P-type transport in SnZnAs₂ (#115) was studied in HSE06 + spin-orbit coupling, where its thermopower at 600 K for a doping level of 1e+18 cm⁻³ equals 473 μV K⁻¹, its thermopower at 600 K for a doping level of 1e+19 cm⁻³ equals 326 μV K⁻¹, its thermopower at 600 K for a doping level of 1e+20 cm⁻³ equals 171 μV K⁻¹ and its thermopower at 600 K for a doping level of 1e+21 cm⁻³ equals 67 μV K⁻¹.
Within r2SCAN meta-GGA, CaC₂O₂N₂ (#161) is found to have an ε_∞ of 3.14, an ionic permittivity of 6.68, an optical index n of 1.77, a Δn of 0.306, a reflectance in the transparent region below the gap of 0.078 and an α_e of 7.64 Å³ per formula unit.
Within r2SCAN meta-GGA, La3CrN5 (I4/mcm) (remark: has imaginary modes) is found to have a most negative phonon frequency of -108 cm⁻¹ and a maximum phonon wavenumber of 898 cm⁻¹.
Within r2SCAN+rVV10, CaSrBa₂Se₄ (#10) (calculated at 600 K) is found to have a 100 × F_cubic/F_harmonic at classical thermal displacements of 26, a Γ_4ph as a percentage of Γ_total for heat-carrying phonons of 16 and a coherence contribution to lattice thermal conductivity in percent of 8.